DFT results

compound	theory	result
P for Ge in plane 2 (site 1, with 2 Ge and 2 Si as neighbours) at a contact of amorphous Ti0.50(Si,Ge)0.50 on Si0.5Ge0.5, sample 2	HSE06 + SOC	segregation energy relative to the bulk -0.64 eV; shift in the Schottky barrier for electrons -0.089 eV
Si hopping along Si³⁺-O-Si⁴⁺ in amorphous SiO2 with an oxygen vacancy (across 4: Si-O-Si 119°)	HSE06 (VASP, on a learned potential's structure, mesh: 2)	energy after the jump minus energy before -0.430 eV
P substituting for Si in atomic layer 2 of the interface between amorphous Ti0.50Si0.50 and Si (site 2, coordinated by 1 Ti and 4 Si, sample 26)	r2SCAN	dopant-induced volume change 0.0983 Å^3; residual energy following removal of the dopant impurity 0.00067 eV; absolute residual ΔV after dopant removal 0.067 Å^3
2-fold supercell of the iridium Σ3(111) grain boundary containing interstitial nitrogen at position 1	r²SCAN (CP2K, on a learned potential's structure, mesh ang: 28, transmission mesh ang: 130)	resistance-area product 0.811 fΩ m²
SiCl2 insertion into H3Si-Cl	CCSD(T) at the basis limit	insertion barrier ΔE‡ 49.36 kJ/mol; Δ_rE -146.61 kJ/mol
Ga substituting for Si in atomic layer 1 of the interface between amorphous Ti0.50Si0.50 and Si (site 1, coordinated by 1 Ti and 4 Si, sample 23)	HSE06 + SOC	segregation energy relative to the bulk -1.14 eV; shift in the Schottky barrier for electrons 0.118 eV
H hopping along Si¹⁺-Si²⁺-O at a Si(110)/SiO2 interface, model H (entry 51: Si-Si 2.36 Å, Si-O-Si 144°)	HSE06	migration barrier E_m 1.21 eV
S-doped Σ5(210) GB of Mo with the dopant at interstitial site 2 and the large-volume Mo site vacant	r2SCAN	segregation energy per point defect -3.07 eV; grain boundary expansion 0.782 Å
sample 14 of Si0.5Ge0.5 contacted by amorphous Ti0.50(Si,Ge)0.50 with the Si atom at site 1 of plane 4 (adjacent to 2 Ge and 2 Si) replaced by Ga	r²SCAN (VASP, unrelaxed, k points: 2)	segregation energy relative to the bulk -0.24 eV; shift in the Schottky barrier for electrons 0.695 eV
sample 11 of the contact of amorphous Ti0.50Si0.50 on silicon with Si replaced by Al at plane 3, site 1 (4 Si neighbours)	r²SCAN (VASP, relaxed, cells: 2)	segregation energy relative to the bulk -0.66 eV; shift in the Schottky barrier for electrons 0.224 eV; dopant-induced volume change 1.64 Å^3
oxygen on a monolayer of Tc on Re(0001) at -2% strain	the mean of r²SCAN and BEEF-vdW	oxygen adsorption energy (θ = 1/4 ML) -3.58 eV; oxygen adsorption energy for the coverage step from 1/4 to 1/2 ML -3.28 eV; energy of surface–subsurface layer interchange in the presence of chemisorbed O 0.18 eV/atom
Cu Σ13(320) GB with a vacancy at the small-volume site and substitutional O at the large-volume site	r2SCAN	grain boundary expansion 0.638 Å; resistance-area product 0.742 fΩ m²
pathway for SiHCl insertion into the H3Si-NH2 bond	ωB97M-V (PySCF, def2-TZVPD)	Δ_rE -192.85 kJ/mol
Co Σ11(113) GB with S substituted at its most open site	r²SCAN (VASP, cutoff ev: 450, mesh ang: 32)	segregation energy per point defect -0.43 eV
oxygen on Pt_ML/Ru(0001) exposed to 3 L O2 at 250 K	r²SCAN (VASP)	incremental adsorption energy per atom for the last O atoms -0.43 eV; average adsorption energy E_ads per oxygen adatom -0.37 eV
4-fold supercell of a Σ3(111) copper grain boundary containing a monovacancy at the most compressed site	r²SCAN (our DFT code, on a learned potential's structure, transmission mesh ang: 130)	resistance-area product 0.185 fΩ m²